Pt4Cu3Al (C2/m)
functional: HSE06
remark: doubtful: it includes the strain energy of another functional's geometry
ΔE_f: -0.55 eV per atom

aluminium oxide (Al2O3) (C2/c), (010) surface plane, 5.7 Å slab
functional: r²SCAN+D3(BJ)-ATM
valence band maximum below the vacuum level: 7.27 eV

Ca2CdI6 (P-31m), freestanding sheet, 1L nanosheet
functional: HSE06+D3
valence band maximum below the vacuum level: 7.38 eV

Cd3S2Te (P3m1), (11-20) surface plane, 6.4 Å slab
functional: r²SCAN+rVV10
surface energy: 0.46 J/m2

Cs2VCl4Br2 (I4/mmm), Ba substituting for Cs, 1 in 8
functional: MACE-MPA-0 (machine-learned potential)
substitution energy E_sub: -2.61 eV

HfAu6In (C2/m), neutral Au-on-In antisite, 32-atom cell
functional: r2SCAN
mean radial displacement of the defect's first coordination shell (positive outward): -0.014 Å
max. displacement of host atoms: 0.025 Å

strontium carbonate (SrCO3) (P21/m), (010) surface plane, 7.6 Å slab
functional: LDA
valence band maximum below the vacuum level: 6.03 eV

Pb6SeTe5 (Pmmm), neutral Pb vacancy (site 1 of 4), 24-atom cell, from the pure elements
functional: PBEsol
formation energy: 2.11 eV

Mn2Rh3Si (Cmmm), (010) surface plane, 6.3 Å slab
functional: HSE06
total magnetic moment per atom: 1.66 μB per atom

PdNi3 (R-3m), (11-20) surface, 3.9 Å film
functional: vdW-DF2
total magnetic moment per atom: 0.63 μB per atom

TaMoS3Se (P3m1)
functional: r²SCAN+D3(BJ)
lattice constant a: 3.279 Å
unit cell dimension c: 24.90 Å

Li35CoO36 (R-3m)
functional: r2SCAN
maximum local spin moment: 1.919 μ_B